Simulation summary

formula & system & theory & remark & result \\
\hline
bare (010)-oriented β-Ga2O3 surface & surface Ga atom (bonded to 3 O, and to O of the adsorbate; 0.1 Å below the adsorbate-free surface's top heavy atom) beside intact adsorbed EtOH, at a coverage of 0.73/nm² & r²SCAN ΔSCF on r²SCAN+rVV10 geometries & its lab check passed, but had no case like this; the surface is metastable, as it has a lower form; its calibration, in a metal, may not carry over & core-level Ga 2p3/2 binding energy (from the vacuum level of the adsorbate-free surface, calibrated to one measured line) 1122.95 eV \\
bare GaAs (110) substrate & surface Ga atom (bonded to 3 As, and to I of the adsorbate; 0.2 Å below the adsorbate-free surface's top heavy atom) beside reacted SiH2I2 (split into H2ISi (on As) and I (on Ga)), at a coverage of 0.74/nm² & PBEsol ΔSCF on r²SCAN+rVV10 geometries & its lab check passed, but had no case like this; its calibration, in a metal, may not carry over; other products may be lower & core-level Ga 2p3/2 binding energy (from the vacuum level of the adsorbate-free surface, calibrated to one measured line) 1121.85 eV \\
am-InGaZnO4 with a surface OH concentration of 6.9 per nm² & surface Ga atom (bonded to 3 O, and to N of the adsorbate; 1.0 Å below the adsorbate-free surface's top heavy atom) beside reacted Zr(NEtMe)4 (turned into C12H33N4Zr (with H from the slab, on Ga and O)), at a coverage of 0.43/nm² & HSE06 ΔSCF on r²SCAN+rVV10 geometries & its lab check passed, but had no case like this; one small patch, and a learned potential made the glass; the surface is metastable, as it has a lower form; its calibration, in a metal, may not carry over; other products may be lower & core-level Ga 2p3/2 binding energy (from the vacuum level of the adsorbate-free surface, calibrated to one measured line) 1121.94 eV \\
silanol-terminated SiO2 (α-cristobalite, (101) face) with 4.9 single ≡Si–OH sites per nm² & Ga atom (in C4H10GaO3; bonded to O and C, and to 2 O of the surface) of the adsorbed product of the step O-GaEt2* + O3 → O-GaEt(OOOEt)* (earlier: GaEt3 binds at O-H and loses Et as C2H6), at a coverage of 0.61/nm² & HSE06 ΔSCF on r²SCAN+rVV10 geometries & its lab check passed, but had no case like this; its calibration, in a metal, may not carry over; the product may have lower forms & core-level Ga 2p3/2 binding energy (from the vacuum level of the adsorbate-free surface, calibrated to one measured line) 1123.47 eV \\
bare (0001)-oriented cobalt surface & Ga atom (bonded to 3 C, and to 3 Co of the surface) of intact adsorbed GaMe3, at a coverage of 1.19/nm² & RPBE ΔSCF on r²SCAN+rVV10 geometries & its lab check passed, but had no case like this; its calibration, in a metal, may not carry over; at best metastable, as a reacted form is lower & core-level Ga 2p3/2 binding energy (from the Fermi level, calibrated to one measured line) 1115.72 eV \\